First-principles data

Calculations on C-site N in Nb2C (P-3m1) (16.7% N) with PBEsol yield a density of states within about 0.4 eV of the Fermi level of 0.457 states/eV per atom.

With LAK, we obtain for S-site Cl in VMoS2Te2 (P-6m2) (25% Cl) a density of states within about 0.4 eV of the Fermi level of 0.441 states/eV per atom, a spin polarisation near the Fermi level of -8.30 %, a net spin moment of the cell of 3.232 μB and a largest spin moment on one atom of 0.994 μB.

Calculations on a neutral W-site vacancy in WNbTe4 (P-6m2) (24-atom cell) with LDA yield a density of states within about 0.4 eV of the Fermi level of 0.722 states/eV per atom.

Calculations on Cu (Fm-3m) with r2SCAN yield a density of states within about 0.4 eV of the Fermi level of 0.271 states/eV per atom.

Calculations on Te substituting for Sb (site 3 of 4) in In5AsSb4 (R3m) (25% Te) with PBE yield a density of states within about 0.4 eV of the Fermi level of 0.258 states/eV per atom.

With PBEsol, we obtain for Co-site Mn in ZrCo2Si2 (I4/mmm) (1 in 10) a density of states within about 0.4 eV of the Fermi level of 0.636 states/eV per atom.

Calculations on AuCu3-type Pb3La with vdW-DF yield a density of states within about 0.4 eV of the Fermi level of 0.632 states/eV per atom.

With PBEsol, we obtain for a neutral Mo-on-Al antisite in MoAl12 (Im-3) (26-atom cell) a density of states within about 0.4 eV of the Fermi level of 0.398 states/eV per atom.